Relaxed structures from a DFT study of AlEt3 adsorbed on W(110), with half a layer of O in threefold hollows (2×1)

They can include metastable forms and reference structures, such as a clean host or a free molecule. Learned potentials proposed many of the starting structures, and made any amorphous part.

A slab (AlC6H15O8W64), relaxed in vdW-DF2 with the first 32 atoms held:
94
Lattice="11.2424 0 0 -3.7475 10.5994 0 0 0 29.7714" pbc="T T F"
W 0.937 1.325 5.133
W 3.747 1.325 5.133
W 6.558 1.325 5.133
W 9.369 1.325 5.133
W 0 3.975 5.133
W 2.811 3.975 5.133
W 5.622 3.975 5.133
W 8.431 3.975 5.133
W -0.937 6.625 5.133
W 1.873 6.625 5.133
W 4.684 6.625 5.133
W 7.495 6.625 5.133
W -1.874 9.274 5.133
W 0.937 9.274 5.133
W 3.747 9.274 5.133
W 6.558 9.274 5.133
W 0 0 7.428
W 2.811 0 7.428
W 5.622 0 7.428
W 8.431 0 7.428
W -0.937 2.65 7.428
W 1.873 2.65 7.428
W 4.684 2.65 7.428
W 7.495 2.65 7.428
W -1.874 5.299 7.428
W 0.937 5.299 7.428
W 3.747 5.299 7.428
W 6.558 5.299 7.428
W -2.811 7.95 7.428
W 0 7.95 7.428
W 2.811 7.95 7.428
W 5.622 7.95 7.428
W 3.735 1.342 9.729
W 9.348 1.337 9.711
W 2.81 3.97 9.739
W 8.411 3.992 9.711
W -0.944 6.63 9.748
W 1.854 6.636 9.697
W 4.677 6.632 9.748
W 7.479 6.645 9.704
W -1.879 9.281 9.743
W 0.918 9.289 9.699
W 3.738 9.287 9.749
W 6.539 9.291 9.694
W 0.928 1.329 9.752
W 6.538 1.352 9.761
W 0.001 3.975 9.751
W 5.627 3.993 9.768
W 3.621 5.421 11.938
W 2.687 8.048 11.934
W 5.516 0.085 11.965
W 11.121 0.091 11.972
W 7.505 2.628 12.027
W 10.186 2.743 11.968
W 0.964 5.259 12.012
W 6.578 5.282 12.046
W 9.241 5.389 11.964
W 0.038 7.908 12.007
W 5.651 7.949 11.964
W 8.311 8.047 11.967
W -0.921 10.553 12.007
W 4.697 10.56 12.028
W 1.92 2.618 12.07
W 4.545 2.686 12.134
O 1.35 0.864 13.189
O 7.023 0.921 13.197
O 0.413 3.575 13.178
O 6.15 3.622 13.236
O -0.49 6.214 13.164
O -1.414 8.857 13.166
O 5.134 6.266 13.332
O 4.25 8.729 13.371
C 3.519 2.908 14.227
H 2.435 2.952 14.404
H 3.88 3.892 14.542
Al 4.541 7.432 14.775
H 2.251 6.149 14.93
H 3.649 0.835 14.969
H 7.886 7.731 15.025
H 5.177 1.725 15.086
H 1.555 8.599 15.143
H 7.275 9.384 15.128
C 4.092 1.815 15.168
C 2.816 6.837 15.57
C 7.351 8.436 15.67
C 1.882 8.005 16.004
C 5.961 7.893 16.075
H 3.859 2.072 16.208
H 3.079 6.246 16.46
H 0.98 7.642 16.504
H 7.993 8.615 16.538
H 6.095 6.979 16.674
H 2.387 8.69 16.692
H 5.487 8.606 16.768
